Relaxed structures from a DFT study of these cases:
- the reaction Hf* + Cl* + NH3(g) → Hf(NH2)* + HCl(g) at a top Hf atom (originally bonded to 4 O and 3 Cl) on chlorinated monoclinic HfO2(-111), with 9.2 Cl per nm²
- the reaction Hf(NH2)* + 3 Cl* → Hf vacancy + HfCl3(NH2)(g) at a top Hf atom (originally bonded to 4 O and 3 Cl) on chlorinated monoclinic HfO2(-111), with 9.2 Cl per nm²
- the reaction Hf* + 4 Cl* → Hf vacancy + HfCl4(g) at a top Hf atom (originally bonded to 4 O and 3 Cl) on chlorinated monoclinic HfO2(-111), with 9.2 Cl per nm²
- the reaction Hf* + 4 Cl* + NH3(g) → Hf vacancy + HfCl3(NH2)(g) + HCl(g) at a top Hf atom (originally bonded to 4 O and 3 Cl) on chlorinated monoclinic HfO2(-111), with 9.2 Cl per nm²
- a top Hf atom (originally bonded to 4 O and 3 Cl) carrying 1 NH2 (the surface has 1 Cl fewer) on chlorinated monoclinic HfO2(-111), with 9.2 Cl per nm²

They can include metastable forms and reference structures, such as a clean host or a free molecule. Learned potentials proposed many of the starting structures, and made any amorphous part.

A slab (23 Cl, 2 H, 36 Hf, 1 N and 60 O atoms), relaxed in r2SCAN+rVV10 with the first 42 atoms held:
122
Lattice="11.8704 0 0 -4.9449 11.0328 0 0 0 30" pbc="T T F"
Cl 4.511 2.11 6
Cl -1.092 5.788 6.001
Cl 5.171 9.465 6
Cl -0.351 2.509 6.469
Cl 5.913 6.187 6.468
Cl 0.31 9.863 6.469
Cl 7.944 3.608 6.684
Cl 2.34 7.286 6.684
Cl -3.265 10.963 6.684
Cl 7.888 0.628 6.99
Cl 2.283 4.305 6.99
Cl -3.322 7.982 6.99
O 10.39 0.469 8.192
Hf 9.594 2.335 8.177
O 4.785 4.146 8.191
Hf 3.989 6.012 8.177
O -0.821 7.824 8.192
Hf -1.616 9.69 8.177
Hf 3.752 2.41 8.281
Hf -1.853 6.087 8.281
Hf 4.413 9.765 8.281
O 4.139 0.48 8.472
O -1.466 4.158 8.473
O 4.799 7.835 8.473
Hf 6.124 0.074 8.667
Hf 0.519 3.752 8.666
Hf 6.784 7.429 8.666
O 1.78 2.051 8.759
O 8.045 5.729 8.76
O 2.44 9.406 8.759
Hf 0.452 0.42 8.874
Hf 6.717 4.098 8.874
Hf 1.112 7.775 8.874
O 5.896 2.092 9.122
O 0.29 5.77 9.121
O 6.556 9.447 9.121
O -0.585 2.196 9.509
O 5.681 5.873 9.509
O 0.076 9.551 9.509
O 8.383 2.891 9.671
O 2.777 6.569 9.671
O -2.828 10.246 9.671
O 3.759 2.919 10.389
O -1.845 6.6 10.389
O 4.423 10.282 10.388
O 6.624 0.189 10.748
O 1.02 3.866 10.747
O 7.287 7.552 10.744
O 0.232 0.291 10.985
O 6.49 3.96 10.986
O 0.892 7.645 10.988
Hf 5.442 2.026 11.278
Hf -0.166 5.713 11.282
Hf 6.099 9.386 11.285
O 4.848 7.767 11.428
O 4.192 0.406 11.451
O -1.411 4.09 11.455
Hf -0.275 2.315 11.622
Hf 5.995 5.991 11.614
Hf 0.387 9.669 11.629
Hf 8.526 3.487 11.673
Hf 2.927 7.156 11.67
Hf -2.682 10.831 11.668
O 9.672 1.695 11.839
O 4.067 5.362 11.832
O -1.54 9.048 11.833
Hf 8.434 0.06 11.98
Hf 2.822 3.737 11.978
Hf -2.791 7.414 11.981
O 1.75 1.821 12.305
O 8.019 5.5 12.284
O 2.42 9.176 12.299
O 7.233 1.906 12.518
O 1.631 5.578 12.518
O -3.97 9.272 12.523
O 4.49 2.82 12.886
O -1.105 6.534 12.882
O 5.165 10.204 12.884
O 6.137 6.607 13.594
O 0.543 10.26 13.649
O -0.129 2.901 13.65
O 3.245 7.259 13.744
O 8.835 3.578 13.753
O -2.36 10.954 13.763
O -3.241 7.362 14.144
O 3.048 11.027 14.147
O 2.377 3.681 14.162
Hf 1.543 1.679 14.42
Hf 7.789 5.373 14.444
Hf 2.232 9.024 14.417
O 0.207 0.056 14.534
O 6.458 3.74 14.527
O 0.876 7.414 14.499
Hf 7.729 2.023 14.56
Hf 2.142 5.715 14.565
Hf -3.475 9.379 14.581
O 4.128 5.291 14.829
O -1.492 8.977 14.808
O 9.704 1.628 14.858
Hf 4.495 3.354 14.969
Hf -1.1 7.046 14.97
Hf 5.154 10.72 15.001
Hf -1.36 3.448 15.135
O -2.13 5.308 15.076
O 4.152 8.968 15.122
Hf -0.693 10.798 15.142
O 3.437 1.636 15.192
Hf 4.977 7.091 15.158
Cl 6.01 1.403 16.235
N 6.579 5.965 16.224
Cl 0.376 5.171 16.268
Cl 6.663 8.815 16.3
Cl 0.326 2.191 16.617
Cl 0.945 9.473 16.612
H 6.233 5.132 16.701
Cl 8.531 3.34 16.801
Cl 2.998 6.927 16.81
Cl -2.612 10.592 16.829
H 7.15 6.447 16.915
Cl -1.963 7.302 17.253
Cl 4.451 11.018 17.304
Cl 4.15 3.739 17.351

A slab (23 Cl, 2 H, 36 Hf, 1 N and 60 O atoms), relaxed in r2SCAN+rVV10 with the first 42 atoms held:
122
Lattice="11.8704 0 0 -4.9449 11.0328 0 0 0 30" pbc="T T F"
Cl 4.511 2.11 6
Cl -1.092 5.788 6.001
Cl 5.171 9.465 6
Cl -0.351 2.509 6.469
Cl 5.913 6.187 6.468
Cl 0.31 9.863 6.469
Cl 7.944 3.608 6.684
Cl 2.34 7.286 6.684
Cl -3.265 10.963 6.684
Cl 7.888 0.628 6.99
Cl 2.283 4.305 6.99
Cl -3.322 7.982 6.99
O 10.39 0.469 8.192
Hf 9.594 2.335 8.177
O 4.785 4.146 8.191
Hf 3.989 6.012 8.177
O -0.821 7.824 8.192
Hf -1.616 9.69 8.177
Hf 3.752 2.41 8.281
Hf -1.853 6.087 8.281
Hf 4.413 9.765 8.281
O 4.139 0.48 8.472
O -1.466 4.158 8.473
O 4.799 7.835 8.473
Hf 6.124 0.074 8.667
Hf 0.519 3.752 8.666
Hf 6.784 7.429 8.666
O 1.78 2.051 8.759
O 8.045 5.729 8.76
O 2.44 9.406 8.759
Hf 0.452 0.42 8.874
Hf 6.717 4.098 8.874
Hf 1.112 7.775 8.874
O 5.896 2.092 9.122
O 0.29 5.77 9.121
O 6.556 9.447 9.121
O -0.585 2.196 9.509
O 5.681 5.873 9.509
O 0.076 9.551 9.509
O 8.383 2.891 9.671
O 2.777 6.569 9.671
O -2.828 10.246 9.671
O 3.757 2.926 10.391
O -1.841 6.594 10.39
O 4.419 10.279 10.381
O 6.62 0.19 10.746
O 7.288 7.541 10.743
O 1.019 3.874 10.752
O 0.228 0.29 10.987
O 6.493 3.964 10.984
O 0.891 7.646 10.986
Hf 5.429 2.036 11.284
Hf -0.16 5.711 11.284
Hf 6.106 9.377 11.269
O 4.855 7.763 11.441
O 4.188 0.409 11.453
O -1.411 4.085 11.454
Hf -0.272 2.317 11.627
Hf 5.993 5.988 11.624
Hf 0.38 9.671 11.627
Hf 8.531 3.473 11.664
Hf 2.924 7.159 11.67
Hf -2.688 10.835 11.676
O 9.674 1.682 11.844
O 4.066 5.372 11.828
O -1.542 9.047 11.83
Hf 8.418 0.057 11.964
Hf 2.824 3.747 11.988
Hf -2.783 7.417 11.979
O 1.75 1.831 12.298
O 8.031 5.483 12.285
O 2.407 9.182 12.298
O 7.233 1.91 12.509
O 1.646 5.6 12.526
O -3.982 9.262 12.504
O 4.493 2.842 12.89
O -1.1 6.525 12.882
O 5.147 10.169 12.871
O 6.146 6.552 13.628
O -0.144 2.889 13.656
O 0.526 10.263 13.654
O 8.848 3.569 13.754
O 3.271 7.302 13.758
O -2.383 10.949 13.753
O 7.982 0.009 14.133
O -3.234 7.334 14.121
O 2.375 3.694 14.157
Hf 1.548 1.682 14.418
Hf 7.813 5.348 14.396
Hf 2.206 9.043 14.421
O 0.189 0.07 14.501
O 6.471 3.735 14.518
O 0.88 7.427 14.5
Hf 7.715 2.031 14.557
Hf 2.164 5.724 14.587
Hf -3.542 9.357 14.575
O 4.138 5.32 14.828
O -1.524 8.969 14.809
O 9.686 1.614 14.9
Hf 5.163 10.731 14.923
Hf 4.492 3.385 15.002
Hf -1.108 7.047 14.969
O 3.454 1.63 15.145
O -2.139 5.296 15.105
Hf 4.962 7.195 15.143
Hf -0.731 10.784 15.135
Hf -1.352 3.442 15.165
O 4.096 9.033 15.209
N 6.671 8.613 15.795
Cl 5.995 1.44 16.256
Cl 0.374 5.206 16.27
H 7.272 7.953 16.305
Cl 0.383 2.242 16.605
Cl 6.581 5.831 16.623
H 6.337 9.205 16.573
Cl 0.935 9.499 16.619
Cl 8.597 3.244 16.848
Cl 3.018 6.939 16.819
Cl -2.73 10.577 16.787
Cl -1.962 7.331 17.247
Cl 3.821 3.665 17.309
Cl 5.081 10.857 17.359

A slab (23 Cl, 2 H, 36 Hf, 1 N and 60 O atoms), relaxed in r2SCAN+rVV10 with the first 42 atoms held:
122
Lattice="11.8704 0 0 -4.9449 11.0328 0 0 0 30" pbc="T T F"
Cl 4.511 2.11 6
Cl -1.092 5.788 6.001
Cl 5.171 9.465 6
Cl -0.351 2.509 6.469
Cl 5.913 6.187 6.468
Cl 0.31 9.863 6.469
Cl 7.944 3.608 6.684
Cl 2.34 7.286 6.684
Cl -3.265 10.963 6.684
Cl 7.888 0.628 6.99
Cl 2.283 4.305 6.99
Cl -3.322 7.982 6.99
O 10.39 0.469 8.192
Hf 9.594 2.335 8.177
O 4.785 4.146 8.191
Hf 3.989 6.012 8.177
O -0.821 7.824 8.192
Hf -1.616 9.69 8.177
Hf 3.752 2.41 8.281
Hf -1.853 6.087 8.281
Hf 4.413 9.765 8.281
O 4.139 0.48 8.472
O -1.466 4.158 8.473
O 4.799 7.835 8.473
Hf 6.124 0.074 8.667
Hf 0.519 3.752 8.666
Hf 6.784 7.429 8.666
O 1.78 2.051 8.759
O 8.045 5.729 8.76
O 2.44 9.406 8.759
Hf 0.452 0.42 8.874
Hf 6.717 4.098 8.874
Hf 1.112 7.775 8.874
O 5.896 2.092 9.122
O 0.29 5.77 9.121
O 6.556 9.447 9.121
O -0.585 2.196 9.509
O 5.681 5.873 9.509
O 0.076 9.551 9.509
O 8.383 2.891 9.671
O 2.777 6.569 9.671
O -2.828 10.246 9.671
O 3.757 2.92 10.392
O -1.843 6.598 10.391
O 4.426 10.278 10.392
O 6.623 0.196 10.744
O 1.02 3.865 10.749
O 7.288 7.547 10.75
O 0.226 0.286 10.988
O 6.497 3.964 10.989
O 0.885 7.646 10.982
Hf 5.437 2.035 11.278
Hf -0.158 5.71 11.287
Hf 6.099 9.378 11.288
O 4.188 0.411 11.448
O 4.855 7.76 11.441
O -1.41 4.085 11.453
Hf -0.271 2.314 11.623
Hf 5.993 5.993 11.638
Hf 0.379 9.674 11.614
Hf 8.53 3.476 11.669
Hf 2.922 7.148 11.659
Hf -2.686 10.833 11.667
O 9.677 1.684 11.836
O 4.068 5.363 11.809
O -1.542 9.048 11.831
Hf 8.429 0.061 11.974
Hf 2.816 3.75 11.987
Hf -2.78 7.412 11.981
O 1.752 1.818 12.299
O 8.034 5.491 12.294
O 2.405 9.184 12.271
O 7.239 1.904 12.518
O 1.643 5.597 12.505
O -3.974 9.266 12.52
O 4.494 2.835 12.886
O -1.097 6.527 12.887
O 5.136 10.155 12.906
O -0.13 2.899 13.646
O 6.147 6.554 13.644
O 0.528 10.267 13.643
O 3.259 7.291 13.727
O 8.848 3.577 13.755
O -2.367 10.941 13.758
O -3.231 7.356 14.146
O 3.036 11.03 14.143
O 2.361 3.677 14.151
Hf 1.54 1.679 14.414
Hf 7.8 5.358 14.411
Hf 2.2 9.042 14.37
O 0.194 0.053 14.522
O 6.482 3.719 14.511
O 0.884 7.42 14.527
Hf 7.738 2.02 14.571
Hf 2.158 5.72 14.607
Hf -3.483 9.376 14.57
O 4.149 5.269 14.729
O 9.72 1.611 14.829
O -1.493 8.975 14.818
Hf 4.506 3.357 14.956
Hf -1.102 7.042 14.988
Hf 5.135 10.706 15.005
O 3.455 1.623 15.135
Hf -1.353 3.441 15.143
O -2.138 5.304 15.108
Hf -0.701 10.794 15.145
Hf 4.862 7.128 15.169
O 4.034 8.979 15.25
Cl 6.629 8.811 16.249
Cl 5.982 1.453 16.27
Cl 0.389 5.167 16.285
N 3.13 6.706 16.439
Cl 0.329 2.184 16.611
Cl 6.565 5.835 16.612
Cl 1.022 9.491 16.613
Cl 8.589 3.261 16.815
Cl -2.621 10.6 16.824
H 3.279 5.891 17.042
H 2.688 7.423 17.004
Cl 9.446 0.016 17.324
Cl 3.768 3.686 17.289
Cl -1.833 7.336 17.286

A slab (23 Cl, 2 H, 36 Hf, 1 N and 60 O atoms), relaxed in r2SCAN+rVV10 with the first 42 atoms held:
122
Lattice="11.8704 0 0 -4.9449 11.0328 0 0 0 30" pbc="T T F"
Cl 4.511 2.11 6
Cl -1.092 5.788 6.001
Cl 5.171 9.465 6
Cl -0.351 2.509 6.469
Cl 5.913 6.187 6.468
Cl 0.31 9.863 6.469
Cl 7.944 3.608 6.684
Cl 2.34 7.286 6.684
Cl -3.265 10.963 6.684
Cl 7.888 0.628 6.99
Cl 2.283 4.305 6.99
Cl -3.322 7.982 6.99
O 10.39 0.469 8.192
Hf 9.594 2.335 8.177
O 4.785 4.146 8.191
Hf 3.989 6.012 8.177
O -0.821 7.824 8.192
Hf -1.616 9.69 8.177
Hf 3.752 2.41 8.281
Hf -1.853 6.087 8.281
Hf 4.413 9.765 8.281
O 4.139 0.48 8.472
O -1.466 4.158 8.473
O 4.799 7.835 8.473
Hf 6.124 0.074 8.667
Hf 0.519 3.752 8.666
Hf 6.784 7.429 8.666
O 1.78 2.051 8.759
O 8.045 5.729 8.76
O 2.44 9.406 8.759
Hf 0.452 0.42 8.874
Hf 6.717 4.098 8.874
Hf 1.112 7.775 8.874
O 5.896 2.092 9.122
O 0.29 5.77 9.121
O 6.556 9.447 9.121
O -0.585 2.196 9.509
O 5.681 5.873 9.509
O 0.076 9.551 9.509
O 8.383 2.891 9.671
O 2.777 6.569 9.671
O -2.828 10.246 9.671
O 3.769 2.902 10.395
O -1.884 6.579 10.419
O 4.453 10.266 10.376
O 6.616 0.197 10.728
O 0.998 3.856 10.736
O 7.288 7.527 10.761
O 0.238 0.28 10.997
O 6.505 3.98 10.956
O 0.873 7.64 10.996
Hf 5.456 2.021 11.265
Hf -0.198 5.708 11.286
Hf 6.129 9.365 11.272
O 4.213 0.419 11.527
O -1.422 4.08 11.534
O 4.877 7.755 11.481
Hf -0.266 2.3 11.626
Hf 5.968 5.964 11.554
Hf 0.401 9.649 11.644
Hf 8.514 3.457 11.71
Hf 2.909 7.188 11.708
Hf -2.674 10.816 11.688
O 9.671 1.683 11.847
O 4.041 5.378 11.762
O -1.553 9.039 11.803
Hf 8.39 0.078 11.912
Hf 2.809 3.775 11.954
Hf -2.774 7.426 12.049
O 2.461 9.205 12.234
O 1.785 1.833 12.289
O 7.921 5.479 12.415
O 7.224 1.961 12.465
O 1.585 5.566 12.46
O -3.963 9.26 12.553
O 4.629 2.988 12.884
O -1.119 6.545 12.924
O 5.167 10.162 12.876
O 0.504 10.025 13.637
O -0.187 2.72 13.651
O 3.035 7.249 13.745
O -2.338 10.959 13.781
O 8.785 3.513 13.881
O 8.024 0.026 13.98
O 2.563 3.745 14.064
Cl 5.618 6.344 14.073
O 8.539 7.316 14.209
Hf 1.496 1.661 14.398
Hf 7.845 5.33 14.529
Hf 1.895 5.709 14.536
Hf 2.245 9.014 14.461
O 0.229 0.081 14.565
Hf 7.648 1.891 14.686
Hf -3.464 9.361 14.678
O 5.657 1.401 14.839
Hf 5.101 10.631 14.826
Hf 4.532 3.146 14.907
O -1.497 8.906 14.896
O 0.095 5.051 15.029
O 0.916 7.472 14.99
Hf -1.06 6.932 15.105
Hf -0.666 10.865 15.098
Hf -1.279 3.506 15.189
O 9.68 1.544 15.276
O 6.637 3.745 15.327
O 3.29 1.693 15.369
O -2.296 5.271 15.413
O 3.814 9.316 15.569
Cl 6.496 8.869 16.173
Cl 3.543 5.294 16.325
Cl 0.594 2.52 16.605
Cl 0.968 9.909 16.7
N 7.532 1.601 16.905
Cl -2.599 10.513 16.861
H 6.792 0.937 17.123
Cl 7.168 5.943 17.119
H 8.398 1.224 17.275
Cl -1.152 7.131 17.479
Cl 4.805 2.769 17.662
Cl 9.604 3.543 17.684
Hf 7.095 3.567 17.664
Cl 7.088 3.607 19.975

A slab (23 Cl, 2 H, 36 Hf, 1 N and 60 O atoms), relaxed in r2SCAN+rVV10 with the first 42 atoms held:
122
Lattice="11.8704 0 0 -4.9449 11.0328 0 0 0 30" pbc="T T F"
Cl 4.511 2.11 6
Cl -1.092 5.788 6.001
Cl 5.171 9.465 6
Cl -0.351 2.509 6.469
Cl 5.913 6.187 6.468
Cl 0.31 9.863 6.469
Cl 7.944 3.608 6.684
Cl 2.34 7.286 6.684
Cl -3.265 10.963 6.684
Cl 7.888 0.628 6.99
Cl 2.283 4.305 6.99
Cl -3.322 7.982 6.99
O 10.39 0.469 8.192
Hf 9.594 2.335 8.177
O 4.785 4.146 8.191
Hf 3.989 6.012 8.177
O -0.821 7.824 8.192
Hf -1.616 9.69 8.177
Hf 3.752 2.41 8.281
Hf -1.853 6.087 8.281
Hf 4.413 9.765 8.281
O 4.139 0.48 8.472
O -1.466 4.158 8.473
O 4.799 7.835 8.473
Hf 6.124 0.074 8.667
Hf 0.519 3.752 8.666
Hf 6.784 7.429 8.666
O 1.78 2.051 8.759
O 8.045 5.729 8.76
O 2.44 9.406 8.759
Hf 0.452 0.42 8.874
Hf 6.717 4.098 8.874
Hf 1.112 7.775 8.874
O 5.896 2.092 9.122
O 0.29 5.77 9.121
O 6.556 9.447 9.121
O -0.585 2.196 9.509
O 5.681 5.873 9.509
O 0.076 9.551 9.509
O 8.383 2.891 9.671
O 2.777 6.569 9.671
O -2.828 10.246 9.671
O 3.762 2.942 10.362
O -1.872 6.607 10.399
O 4.45 10.287 10.384
O 6.628 0.198 10.739
O 0.99 3.852 10.728
O 7.279 7.554 10.745
O 0.235 0.275 10.998
O 6.495 3.978 10.963
O 0.879 7.65 11.003
Hf 5.445 2.018 11.222
Hf -0.163 5.703 11.276
Hf 6.102 9.365 11.28
O 4.201 0.402 11.447
O 4.83 7.76 11.401
O -1.407 4.085 11.506
Hf -0.274 2.293 11.626
Hf 5.964 5.978 11.553
Hf 0.398 9.652 11.649
Hf 8.524 3.495 11.702
Hf -2.671 10.814 11.68
O 9.662 1.7 11.848
Hf 2.894 7.154 11.771
O -1.54 9.034 11.833
Hf 8.397 0.096 11.928
Hf 2.767 3.799 11.944
O 4.076 5.361 11.868
Hf -2.81 7.434 11.987
O 1.787 1.834 12.271
O 7.95 5.522 12.344
O 2.475 9.19 12.285
O 7.235 1.989 12.482
O 1.572 5.576 12.452
O -3.954 9.255 12.57
O 4.478 2.826 12.793
O -1.185 6.51 12.897
O 5.174 10.197 12.887
O 0.536 10.169 13.618
O -0.199 2.646 13.667
O 3.063 7.183 13.84
O -2.29 10.945 13.782
O 8.945 3.6 13.874
Cl 5.85 6.854 13.929
O 8.052 0.107 14.008
O 2.54 3.799 14.073
O -3.18 7.323 14.236
Hf 1.558 1.653 14.369
O 6.476 3.882 14.441
Hf 2.263 9.037 14.434
Hf 7.829 5.37 14.49
O 0.263 0.08 14.572
Hf 7.648 2.028 14.617
O 0.785 7.542 14.578
Hf 4.567 3.159 14.731
Hf -3.409 9.389 14.689
O -0.01 5.055 14.831
Hf 1.904 5.737 14.761
Hf 5.103 10.686 14.845
Hf -1.085 6.922 14.904
O -1.44 8.933 14.989
O 5.766 1.472 15.055
Hf -0.595 10.897 15.141
Hf -1.225 3.46 15.218
O 3.364 1.691 15.346
O 9.613 1.589 15.403
O 3.905 9.28 15.48
O 9.511 5.209 15.698
Cl 4.045 5.005 16.273
Cl 6.609 9.034 16.357
Cl 0.777 2.538 16.531
N 7.093 5.915 16.523
H 6.903 6.915 16.609
H 6.198 5.469 16.71
Cl 1.116 9.904 16.654
Cl -2.516 10.595 16.896
Cl 7.499 3.01 17.116
Cl 1.414 6.325 17.104
Cl -1.926 7.351 17.603
Hf 8.712 5.283 17.747
Cl -1.389 3.703 18.097
Cl 7.79 5.555 19.859

A slab (23 Cl, 2 H, 36 Hf, 1 N and 60 O atoms), relaxed in r2SCAN+rVV10 with the first 42 atoms held:
122
Lattice="11.8704 0 0 -4.9449 11.0328 0 0 0 30" pbc="T T F"
Cl 4.511 2.11 6
Cl -1.092 5.788 6.001
Cl 5.171 9.465 6
Cl -0.351 2.509 6.469
Cl 5.913 6.187 6.468
Cl 0.31 9.863 6.469
Cl 7.944 3.608 6.684
Cl 2.34 7.286 6.684
Cl -3.265 10.963 6.684
Cl 7.888 0.628 6.99
Cl 2.283 4.305 6.99
Cl -3.322 7.982 6.99
O 10.39 0.469 8.192
Hf 9.594 2.335 8.177
O 4.785 4.146 8.191
Hf 3.989 6.012 8.177
O -0.821 7.824 8.192
Hf -1.616 9.69 8.177
Hf 3.752 2.41 8.281
Hf -1.853 6.087 8.281
Hf 4.413 9.765 8.281
O 4.139 0.48 8.472
O -1.466 4.158 8.473
O 4.799 7.835 8.473
Hf 6.124 0.074 8.667
Hf 0.519 3.752 8.666
Hf 6.784 7.429 8.666
O 1.78 2.051 8.759
O 8.045 5.729 8.76
O 2.44 9.406 8.759
Hf 0.452 0.42 8.874
Hf 6.717 4.098 8.874
Hf 1.112 7.775 8.874
O 5.896 2.092 9.122
O 0.29 5.77 9.121
O 6.556 9.447 9.121
O -0.585 2.196 9.509
O 5.681 5.873 9.509
O 0.076 9.551 9.509
O 8.383 2.891 9.671
O 2.777 6.569 9.671
O -2.828 10.246 9.671
O 3.765 2.9 10.365
O -1.876 6.589 10.422
O 4.453 10.279 10.401
O 6.623 0.192 10.734
O 1 3.861 10.732
O 7.282 7.548 10.767
O 0.232 0.268 10.997
O 6.489 3.97 10.963
O 0.881 7.649 10.992
Hf 5.467 2.002 11.23
Hf -0.2 5.716 11.291
Hf 6.1 9.372 11.319
O 4.853 7.757 11.432
O 4.21 0.402 11.512
O -1.419 4.083 11.506
Hf -0.267 2.285 11.594
Hf 5.99 5.966 11.559
Hf 0.384 9.65 11.643
Hf 8.506 3.503 11.727
Hf 2.919 7.182 11.699
Hf -2.677 10.801 11.686
O 4.044 5.367 11.795
O -1.555 9.033 11.831
O 9.678 1.698 11.875
Hf 2.79 3.769 11.913
Hf 8.419 0.088 11.957
Hf -2.794 7.391 12.064
O 1.787 1.805 12.283
O 2.438 9.211 12.258
O 7.932 5.512 12.377
O 7.223 1.957 12.469
O 1.6 5.596 12.469
O -3.959 9.263 12.586
O 4.531 2.889 12.809
O -1.107 6.535 12.927
O 5.157 10.148 12.952
O -0.117 2.774 13.583
O 0.482 10.009 13.681
O 8.812 3.582 13.845
O 3.07 7.298 13.773
O -2.332 10.983 13.815
O 8.038 0.047 14.033
O 2.531 3.733 14.029
Cl 5.689 6.523 13.979
O -3.242 7.303 14.238
Hf 1.519 1.689 14.408
Hf 2.192 9.029 14.404
Hf 1.942 5.724 14.534
O 0.208 0.134 14.613
Hf 7.593 1.972 14.634
Hf 7.802 5.353 14.687
Hf -3.473 9.353 14.679
Hf 4.528 3.135 14.768
O 6.474 3.746 14.772
O 5.622 1.356 14.859
Hf -1.256 3.544 15.02
O 0.134 5.101 14.961
O 0.93 7.505 14.98
O -1.5 8.925 14.985
Hf 5.113 10.758 14.996
Hf -1.074 6.917 15.121
Hf -0.719 10.884 15.149
O 9.668 1.684 15.196
O 3.271 1.721 15.475
O -2.255 5.216 15.516
O 3.578 9.485 15.813
Cl 6.425 8.703 15.982
Cl 3.66 5.096 16.295
Cl 0.437 2.607 16.624
Cl 7.101 5.706 16.942
Cl 0.842 9.878 16.906
Cl -2.717 10.508 16.891
Cl 7.527 1.691 17.144
N 5.191 11.021 17.338
Cl -1.01 7.065 17.499
H 10.211 0.966 17.6
H 5.992 10.541 17.742
Hf 3.323 10.117 17.788
Cl 3.935 8.013 18.544
Cl 2.6 10.895 19.884

A molecule (3 Cl, 2 H, 1 Hf and 1 N atoms), relaxed in r2SCAN+rVV10:
7
pbc="F F F"
Hf -0.634 0.082 0.319
Cl -1.099 -1.859 1.511
Cl -0.458 1.846 1.815
Cl -2.195 0.427 -1.356
N 1.117 -0.119 -0.582
H 1.246 -0.281 -1.573
H 2.023 -0.096 -0.133
